rev-vdW-DF2//r2SCAN+rVV10 predicts that the reaction [C6H17N2Si]* + HfI4 → I* + [C6H17N2Si]HfI3* at a full inhibitor layer of bis(dimethylamino)dimethylsilane (bound by SiMe2(NMe2)2 → SiC6H17N2* + ½ H2; 1.9 per nm²) on clean (0001) surface of ruthenium (1.57 nm² cell) (remark: not checked against measurements; a higher saddle may lie on the way; an unconfirmed saddle) has an energy of the transition state with respect to the separated reactants of 0.15 eV and an activation barrier relative to the adsorbed state of 0.59 eV.
r2SCAN+rVV10 gives the reaction [C6H5N]H* + HfCl4 → [C6H5N]HfCl3* + HCl at a full inhibitor layer of aniline (bound by aniline → C6H6N* + H*; 1.4 per nm²) on dried a-SiO<sub>2</sub> with strained, exposed Si sites and 1.4 free OH/nm² (1.45 nm² cell) (remark: not checked against measurements; from a constrained structure, not a true saddle; one patch of a glass that a learned potential made; the slab has a lower form) an energy of the transition state with respect to the separated reactants of 0.40 eV and an activation barrier relative to the adsorbed state of 1.60 eV.
optB88-vdW//r2SCAN+rVV10 gives the reaction [C5H7O2]* + Ru(tmm)(CO)3 → [C5H7O2]Ru(tmm)(CO)2* + CO (Ru(tmm)(CO)3 = tricarbonyl(trimethylenemethane)ruthenium) at a full inhibitor layer of acetylacetone (enol) (bound by Hacac + NH2* → C5H7O2* + NH3; 3.4 per nm²) on amorphous Si<sub>3</sub>N<sub>4</sub> with surface densities of 4.3 NH<sub>2</sub> and 4.3 NH per nm² (1.16 nm² cell) (remark: not checked against measurements; from a constrained structure, not a true saddle; its edge-sharing tetrahedra may be unusually reactive; one patch of a glass that a learned potential made; the slab has a lower form) an energy of the transition state with respect to the separated reactants of 1.21 eV and an activation barrier relative to the adsorbed state of 1.85 eV.
ωB97M-V//r2SCAN+rVV10 gives the reaction [C4H9S]* + MoO2Cl2 → Cl* + [C4H9S]MoO2Cl at a full inhibitor layer of butanethiol (bound by BuSH + OH* → C4H9S* + H2O; 3.3 per nm²), less one molecule per cell, on amorphous HfO<sub>2</sub> with 6.7 OH/nm² (1.19 nm² cell) (remark: not checked against measurements; from a constrained structure, not a true saddle; one patch of a glass that a learned potential made; the constraint may raise the top) an energy of the transition state with respect to the separated reactants of -0.84 eV and an activation barrier relative to the adsorbed state of 0.41 eV.